First-principles data

r²SCAN+rVV10 predicts that amorphous C at 3.464 g/cm³ (remark: a learned potential made the glass; the glass is under strong stress; this method failed its lab check; its conductivities tend to be low) has a κ at 300 K in the Allen-Feldman model of 3.03 W/(m·K) and a thermal diffusivity (300 K) of 1.57 mm²/s.

r²SCAN+rVV10 gives amorphous Hf75Mg25 oxide (remark: a learned potential made the glass; this method failed its lab check; its conductivities tend to be low) a κ at 300 K in the Allen-Feldman model of 0.837 W/(m·K) and a thermal diffusivity (300 K) of 0.323 mm²/s.

r²SCAN+rVV10 predicts that a-Ag5Sb39Se56 (at.%) (remark: a learned potential made the glass; this method failed its lab check; its conductivities tend to be low) has a κ at 300 K in the Allen-Feldman model of 0.176 W/(m·K) and a thermal diffusivity (300 K) of 0.131 mm²/s.

r²SCAN+rVV10 gives amorphous Si54Al46 oxynitride with 41% N (remark: a learned potential made the glass; this method failed its lab check; its conductivities tend to be low) a κ at 300 K in the Allen-Feldman model of 1.26 W/(m·K) and a thermal diffusivity (300 K) of 0.584 mm²/s.

r²SCAN+rVV10 predicts that amorphous C53Si26N14O7 at 2.955 g/cm³ (remark: a learned potential made the glass; this method failed its lab check; its conductivities tend to be low) has a κ at 300 K in the Allen-Feldman model of 1.31 W/(m·K) and a thermal diffusivity (300 K) of 0.618 mm²/s.

r²SCAN+rVV10 gives a-Al0.54Hf0.46O1.6N0.08 (remark: a learned potential made the glass; this method failed its lab check; its conductivities tend to be low) a κ at 300 K in the Allen-Feldman model of 0.893 W/(m·K) and a thermal diffusivity (300 K) of 0.361 mm²/s.

r²SCAN+rVV10 gives amorphous Ag25Sb14Ge9Te52 (remark: a learned potential made the glass; this method failed its lab check; its conductivities tend to be low) a κ at 300 K in the Allen-Feldman model of 0.172 W/(m·K) and a thermal diffusivity (300 K) of 0.126 mm²/s.

r²SCAN+rVV10 gives amorphous Ti61Si39 oxide (remark: a learned potential made the glass; this method failed its lab check; its conductivities tend to be low) a κ at 300 K in the Allen-Feldman model of 0.961 W/(m·K) and a thermal diffusivity (300 K) of 0.446 mm²/s.

r²SCAN+rVV10 gives a-ZrO2–La2O3–Al2O3–HfO2 (55.7 mol% ZrO2, 13.9 mol% La2O3, 12.7 mol% Al2O3, 17.7 mol% HfO2) (remark: a learned potential made the glass; this method failed its lab check; its conductivities tend to be low) a κ at 300 K in the Allen-Feldman model of 0.860 W/(m·K) and a thermal diffusivity (300 K) of 0.361 mm²/s.

r²SCAN+rVV10 predicts that a-Ag17As33S50 (at.%) (remark: a learned potential made the glass; this method failed its lab check; its conductivities tend to be low) has a κ at 300 K in the Allen-Feldman model of 0.210 W/(m·K) and a thermal diffusivity (300 K) of 0.127 mm²/s.

r²SCAN+rVV10 predicts that a-Al2O3–HfO2–ZrO2–La2O3 (62.5 mol% Al2O3, 16.7 mol% HfO2, 16.7 mol% ZrO2, 4.2 mol% La2O3) (remark: a learned potential made the glass; this method failed its lab check; its conductivities tend to be low) has a κ at 300 K in the Allen-Feldman model of 1.09 W/(m·K) and a thermal diffusivity (300 K) of 0.451 mm²/s.

r²SCAN+rVV10 gives a-Al0.58La0.42O0.64N0.57 (remark: a learned potential made the glass; this method failed its lab check; its conductivities tend to be low) a κ at 300 K in the Allen-Feldman model of 0.783 W/(m·K) and a thermal diffusivity (300 K) of 0.373 mm²/s.

r²SCAN+rVV10 gives a-Si0.55Al0.45O0.92N0.57 (remark: a learned potential made the glass; this method failed its lab check; its conductivities tend to be low) a κ at 300 K in the Allen-Feldman model of 1.26 W/(m·K) and a thermal diffusivity (300 K) of 0.584 mm²/s.

r²SCAN+rVV10 predicts that a-In2O3–SnO2–Al2O3 (78.7 mol% In2O3, 14.8 mol% SnO2, 6.5 mol% Al2O3) (remark: a learned potential made the glass; this method failed its lab check; its conductivities tend to be low) has a κ at 300 K in the Allen-Feldman model of 0.799 W/(m·K) and a thermal diffusivity (300 K) of 0.321 mm²/s.

r²SCAN+rVV10 gives amorphous Ge26Se38Te36 (remark: a learned potential made the glass; this method failed its lab check; its conductivities tend to be low) a κ at 300 K in the Allen-Feldman model of 0.127 W/(m·K) and a thermal diffusivity (300 K) of 0.106 mm²/s.

r²SCAN+rVV10 gives a-Ga13Ge25Sb32S30 (at.%) (remark: a learned potential made the glass; this method failed its lab check; its conductivities tend to be low) a κ at 300 K in the Allen-Feldman model of 0.190 W/(m·K) and a thermal diffusivity (300 K) of 0.128 mm²/s.

r²SCAN+rVV10 gives amorphous Si92H8 at 2.414 g/cm³ (remark: a learned potential made the glass; this method failed its lab check; its conductivities tend to be low) a κ at 300 K in the Allen-Feldman model of 0.740 W/(m·K) and a thermal diffusivity (300 K) of 0.415 mm²/s.

r²SCAN+rVV10 gives a-HfO2–MgO (50 mol% HfO2, 50 mol% MgO) (remark: a learned potential made the glass; this method failed its lab check; its conductivities tend to be low) a κ at 300 K in the Allen-Feldman model of 0.891 W/(m·K) and a thermal diffusivity (300 K) of 0.341 mm²/s.

r²SCAN+rVV10 predicts that a-B37C31H32 (2.208 g/cc) (remark: a learned potential made the glass; the glass is under strong stress; this method failed its lab check; its conductivities tend to be low) has a κ at 300 K in the Allen-Feldman model of 1.38 W/(m·K) and a thermal diffusivity (300 K) of 0.585 mm²/s.

r²SCAN+rVV10 gives a-HfO2–SiO2–Y2O3 (62.8 mol% HfO2, 30.9 mol% SiO2, 6.4 mol% Y2O3) (remark: a learned potential made the glass; this method failed its lab check; its conductivities tend to be low) a κ at 300 K in the Allen-Feldman model of 0.704 W/(m·K) and a thermal diffusivity (300 K) of 0.305 mm²/s.

r²SCAN+rVV10 gives a-ZrO2–HfO2–TiO2–Ta2O5 (43.8 mol% ZrO2, 26 mol% HfO2, 26 mol% TiO2, 4.2 mol% Ta2O5) (remark: a learned potential made the glass; this method failed its lab check; its conductivities tend to be low) a κ at 300 K in the Allen-Feldman model of 0.899 W/(m·K) and a thermal diffusivity (300 K) of 0.361 mm²/s.

r²SCAN+rVV10 predicts that a-SiO2–GeO2 (70 mol% SiO2, 30 mol% GeO2) (remark: a learned potential made the glass; the cells have voids; this method failed its lab check; its conductivities tend to be low) has a κ at 300 K in the Allen-Feldman model of 0.781 W/(m·K) and a thermal diffusivity (300 K) of 0.452 mm²/s.

r²SCAN+rVV10 gives a-SiO2–Al2O3–SrO (69.5 mol% SiO2, 19.8 mol% Al2O3, 10.8 mol% SrO) (remark: a learned potential made the glass; this method failed its lab check; its conductivities tend to be low) a κ at 300 K in the Allen-Feldman model of 0.922 W/(m·K) and a thermal diffusivity (300 K) of 0.483 mm²/s.

r²SCAN+rVV10 gives amorphous Hf80Ti20 oxide (remark: a learned potential made the glass; this method failed its lab check; its conductivities tend to be low) a κ at 300 K in the Allen-Feldman model of 0.855 W/(m·K) and a thermal diffusivity (300 K) of 0.332 mm²/s.

r²SCAN+rVV10 gives a-Ge18Te66Se16 (at.%) (remark: a learned potential made the glass; this method failed its lab check; its conductivities tend to be low) a κ at 300 K in the Allen-Feldman model of 0.123 W/(m·K) and a thermal diffusivity (300 K) of 0.107 mm²/s.

r²SCAN+rVV10 gives a-Ge26Te22Se52 (at.%) (remark: a learned potential made the glass; this method failed its lab check; its conductivities tend to be low) a κ at 300 K in the Allen-Feldman model of 0.126 W/(m·K) and a thermal diffusivity (300 K) of 0.104 mm²/s.

r²SCAN+rVV10 predicts that a-B55C28N17 (at.%, 2.530 g/cc) (remark: a learned potential made the glass; this method failed its lab check; its conductivities tend to be low) has a κ at 300 K in the Allen-Feldman model of 1.87 W/(m·K) and a thermal diffusivity (300 K) of 0.809 mm²/s.

r²SCAN+rVV10 gives amorphous Sb31As19Se50 (remark: a learned potential made the glass; this method failed its lab check; its conductivities tend to be low) a κ at 300 K in the Allen-Feldman model of 0.159 W/(m·K) and a thermal diffusivity (300 K) of 0.120 mm²/s.

r²SCAN+rVV10 predicts that a-La2O3–Al2O3–ZrO2–HfO2 (66.7 mol% La2O3, 13.5 mol% Al2O3, 10.8 mol% ZrO2, 9 mol% HfO2) (remark: a learned potential made the glass; this method failed its lab check; its conductivities tend to be low) has a κ at 300 K in the Allen-Feldman model of 0.743 W/(m·K) and a thermal diffusivity (300 K) of 0.345 mm²/s.

r²SCAN+rVV10 predicts that a-ZrO2–SiO2 (72 mol% ZrO2, 28 mol% SiO2) (remark: a learned potential made the glass; this method failed its lab check; its conductivities tend to be low) has a κ at 300 K in the Allen-Feldman model of 0.885 W/(m·K) and a thermal diffusivity (300 K) of 0.384 mm²/s.

r²SCAN+rVV10 predicts that a-In2O3–Ga2O3–Al2O3–ZnO (40.2 mol% In2O3, 34.6 mol% Ga2O3, 12.1 mol% Al2O3, 13.1 mol% ZnO) (remark: a learned potential made the glass; this method failed its lab check; its conductivities tend to be low) has a κ at 300 K in the Allen-Feldman model of 0.780 W/(m·K) and a thermal diffusivity (300 K) of 0.308 mm²/s.

r²SCAN+rVV10 gives amorphous Si63Ba37 oxynitride with 51% N (remark: a learned potential made the glass; this method failed its lab check; its conductivities tend to be low) a κ at 300 K in the Allen-Feldman model of 0.561 W/(m·K) and a thermal diffusivity (300 K) of 0.317 mm²/s.